SnPtS2Te2 (Imm2) was studied in N12, where its computed band gap equals 0.00 eV. HfZrSn (P4/nmm) was studied in HSE03, where its computed band gap equals 0.00 eV. Within HSE, the (001) surface of SrPo (Fm-3m) (10.1 Å film) is found to have a computed band gap of 2.48 eV. Mg4Hg6Te5S3Se2 (C2) was studied in HSE12, where its computed band gap equals 1.08 eV. Within HSE, the (110) surface of MoCo2Al (Fm-3m) (6.2 Å film) is found to have a computed band gap of 0.00 eV. Within BEEF-vdW, the Ag2 Pd1(001) surface (Pnma, orthorhombic) (film 18.1 angstroms in thickness) is found to have a computed band gap of 0.00 eV. Within r²SCAN, the Ag1 In2 Ni1(010) surface (Imm2, orthorhombic) (film 4.3 angstroms in thickness) is found to have a computed band gap of 0.00 eV. The (100) surface of Cs2NbSeCl5 (I4mm) (3.6 Å film) was studied in HSE, where its computed band gap equals 2.95 eV. Within LDA, an ultrathin sheet of Al1 Bi1 Se1 (P21/m, monoclinic) (2-layer) is found to have a computed band gap of 0.83 eV. Within HSE, the Ca1 In1 Mg1(10-10) surface (P-62m, hexagonal) (film 13.8 angstroms in thickness) is found to have a computed band gap of 0.00 eV. the Mo3 V4(0001) surface (R-3m, rhombohedral) (film 18.6 angstroms in thickness) was studied in HSE, where its computed band gap equals 0.00 eV. the Al1 Ru4 Ti3(100) surface (I4/mmm, tetragonal) (film 4.3 angstroms in thickness) was studied in PBEsol+DMFT, where its computed band gap equals 0.00 eV.